{"compound": "Zn₂SeTe", "space_group": "P3m1, no. 156", "method": "revPBE", "remark": "doubtful: it includes the strain energy of another functional's geometry", "formation energy [eV/atom]": -0.56}
{"compound": "YScAl2O6", "space_group": "I-42m", "method": "DFT-r2SCAN", "formation energy [eV/atom]": -3.50}
{"compound": "InGa4AlN6", "space_group": "P3m1", "method": "PET-OMat-S (machine-learned potential)", "formation energy [eV/atom]": -0.53}
{"compound": "tungstic oxide", "space_group": "P-42₁m, no. 113", "method": "RPBE", "remark": "doubtful: it includes the strain energy of another functional's geometry", "formation energy [eV/atom]": -2.02, "lab value": "WO3 (P21/c): formation enthalpy = -200.84 kcal/mol (298 K, yellow form)"}
{"compound": "Tl₃InGa₂C₃", "space_group": "P-62m, no. 189", "method": "PET-MAD-S 1.6 (machine-learned potential)", "formation energy [eV/atom]": 0.69}
{"compound": "Pb₅S₄Te", "space_group": "I-4m2, no. 119", "method": "DFT-PBEsol", "formation energy [eV/atom]": -0.25}
{"compound": "Ti₂HfCN₂", "space_group": "C2/c, no. 15", "method": "BLYP", "remark": "doubtful: it includes the strain energy of another functional's geometry", "formation energy [eV/atom]": -1.43}
{"compound": "RuCoPtSi₆", "space_group": "P-3m1, no. 164", "system": "P-3m1 ordering, 33% unlike pairs", "method": "PET-OMat-S (machine-learned potential)", "formation energy [eV/atom]": -0.40}
{"compound": "MgAl₅", "space_group": "P2/m, no. 10", "method": "MACE-MPA-0 (machine-learned potential)", "formation energy [eV/atom]": 0.01}
{"compound": "cubic aluminum arsenide", "method": "DFT-PBE", "formation energy [eV/atom]": -0.49, "lab value": "formation enthalpy = -27.8 kcal/mol (298 K)"}
{"compound": "Pb₅HgS₃Te₃", "space_group": "P3m1, no. 156", "method": "DFT-r2SCAN", "formation energy [eV/atom]": -0.33}
{"compound": "Mg₂ZrTiO₆", "space_group": "Fm-3m, no. 225", "method": "DFT-r2SCAN", "remark": "doubtful: it includes the strain energy of another functional's geometry", "formation energy [eV/atom]": -2.77}
{"compound": "TiWNi₂", "space_group": "P4/mmm, no. 123", "method": "DFT-PBEsol", "formation energy [eV/atom]": -0.16}
{"compound": "W₃RuN₄", "space_group": "P3m1, no. 156", "method": "DFT-PBEsol", "remark": "doubtful: it includes the strain energy of another functional's geometry", "formation energy [eV/atom]": -0.09}
{"compound": "lanthanum zinc titanate", "space_group": "Fm-3m, no. 225", "method": "DFT-PBEsol", "formation energy [eV/atom]": -2.98}
{"compound": "TaNbMo₂C₂", "space_group": "P3m1, no. 156", "system": "P3m1 ordering, 20% unlike pairs", "method": "DFT (LDA)", "formation energy [eV/atom]": -0.37}